Simulation summary

crystal; space group; case; theory; remark; result
ordered Hf0.5Zr0.5O2; #7; tungsten–oxygen defect pair (W_Hf–O_i), polar orthorhombic phase, Hf and Zr in alternate (001) planes, charge -1, spin 1/2, about C1 symmetry, nucleus: Zr with 7 O at 2.05 to 2.28 Å, 3.48 Å from the atom with the most spin; r2SCAN on HSE06 geometries; not checked against measurements; e²qQ/h (⁹¹Zr) -34.2 MHz
m-ZrO2; -; germanium–scandium defect pair (Ge_Zr–Sc_Zr), charge 0, spin 1/2, about C1 symmetry, nucleus: Zr with 7 O at 2.04 to 2.29 Å, 6.73 Å from the atom with the most spin; HSE06 hybrid DFT; a lower, rearranged state exists; "e²qQ/h (⁹¹Zr) -24.6 MHz; electric field gradient asymmetry parameter 0.11; Voronoi atomic spin population ρ 0.000 electrons"
monoclinic HfO2; #14; tin–zirconium defect pair (Sn_Hf–Zr_Hf), charge -1, spin 1/2, about C1 symmetry, nucleus: Zr with 7 O at 2.02 to 2.27 Å, part of the defect, 3.87 Å from the atom with the most spin; HSE06 hybrid DFT; this charge is never the stable one; "e²qQ/h (⁹¹Zr) -26.9 MHz; electric field gradient asymmetry parameter 0.51; Voronoi atomic spin population ρ 0.017 electrons; s contribution to the site's PAW-sphere spin magnetisation 0.002 electrons; d contribution to the site's PAW-sphere spin magnetisation 0.014 electrons"